First-principles data

Within r2SCAN, Zn replacing Hf near the interface of an amorphous HfO2 layer on amorphous InGaZn4O7 (1.0 Å from interface 1 in a-HfO2, coordinated by 5 O) (remark: one site in one model; the glass itself may hold the carrier; the same calculation in HSE06 missed its lab check) is found to have a transition level above valence band of amorphous InGaZn4O7 (+2/0) of 0.38 eV and a transition level above valence band of amorphous InGaZn4O7 (0/-2) of 0.68 eV.